DFT results

fluorine substituting for oxygen in amorphous InGaZnO<sub>4</sub> (O site originally coordinated by Ga (1.81 Å), Zn (2.00 Å) and In (2.10 Å)) was studied in HSE06 (relaxed in HSE06) (remark: a learned potential made the glass; not checked against measurements; one site in one model), where its Fermi level, counted upwards from the conduction band minimum, at which the ion takes two electrons and parts into a neutral O vacancy and a distant ion (charge +1) equals 0.32 eV.